Calculated properties

(001)-oriented LiMgPd surface (P4/nmm) by r²SCAN => specific surface energy 0.4 J/m2
(111)-oriented TiNb surface (Pm-3m) by r²SCAN => specific surface energy 2.2 J/m2
(103)-oriented Hf2Pd surface (I4/mmm) by r²SCAN => specific surface energy 1.8 J/m2
(100)-oriented Ca2NiPt surface (Pm-3m) by r²SCAN => specific surface energy 1.0 J/m2
(001)-oriented CsTiPt5Pb2 surface (P4/mmm) by r2SCAN+rVV10 => specific surface energy 0.4 J/m2
(0001)-oriented Ni3Sb2Se2 surface (P-3m1), no spin by r²SCAN => specific surface energy 0.1 J/m2
(001)-oriented BaMgPt surface (P4/nmm) by r2SCAN+rVV10 => specific surface energy 0.3 J/m2
(0001)-oriented Li2TiCl6 surface (P-31m) by r2SCAN+rVV10 => specific surface energy 0.1 J/m2
(110)-oriented Pr2Ni2In surface (P4/mbm), no spin by r²SCAN => specific surface energy 1.1 J/m2
Zr2SnC MAX phase (P63/mmc), (10-12) surface by r2SCAN+rVV10 => specific surface energy 2.1 J/m2
(001)-oriented RbRh2P2 surface (I4/mmm) by r2SCAN+rVV10 => specific surface energy 0.5 J/m2
(100)-oriented SrPtP surface (P2_1/c) by r²SCAN => specific surface energy 0.7 J/m2
(112)-oriented BaPdSn3 surface (I4mm) by r2SCAN+rVV10 => specific surface energy 0.8 J/m2
(210)-oriented KPt3Si surface (Pm-3m) by r2SCAN+rVV10 (remark: perhaps lowered by a distortion) => specific surface energy 0.3 J/m2
(10-17)-oriented NaScS2 surface (R-3m) by r²SCAN => specific surface energy 0.6 J/m2
Y2Os (I4/mcm), (211) surface by GGA-PBE => specific surface energy 1.1 J/m2